## baddeleyite (zirconium oxide), Y_Zr-N_O associate, charge +3, spin 1/2, on the O site with 3 Zr at a mean 2.09 Å, about C1 symmetry, nucleus: Zr with 7 O at 2.02 to 2.35 Å, 3.15 Å from the atom with the most spin
r²SCAN on HSE06 geometries results
CQ(⁹¹Zr): -37.5 MHz
spin density integrated over the atom's Voronoi cell: 0.011 electrons